Simulation summary

With r²SCAN+rVV10, we obtain for Rb$_{3}$K$_{2}$InBr$_{6}$ [C2/m, No. 12] a single-crystal elastic constant C44 of 18.1 GPa, a single-crystal elastic constant C55 of 5.8 GPa, a single-crystal elastic constant C66 of 4.3 GPa, a single-crystal elastic constant C15 of 6.5 GPa, a single-crystal elastic constant C25 of -3.3 GPa and a single-crystal elastic constant C35 of -2.8 GPa. Calculations on Tm$_{4}$(Te$_{4}$O$_{10}$)(SO$_{4}$)$_{4}$ [P$\bar{1}$, No. 2] with DFT-r2SCAN yield an effective electron mass in the c direction of 0.52 m_e, an electron effective mass along a direction 3° from [100] of 4.0 m_e and an electron effective mass perpendicular to the ac plane of 16 m_e. With r²SCAN+rVV10, we obtain for Cs$_{3}$CeY$_{2}$Te$_{6}$ [C2/m, No. 12] a mean Bader atomic volume of cesium of 40.2 Å^3, a mean Bader atomic volume of cerium of 23.0 Å^3, a mean Bader atomic volume of yttrium of 16.9 Å^3 and a mean Bader atomic volume of tellurium of 50.3 Å^3. Calculations on the 121Sb Mössbauer spectrum of KSbSe2 [P-1] with r²SCAN+rVV10 yield a site-averaged isomer shift δ$_{IS}$ (rel. to InSb) of -4.23 mm/s.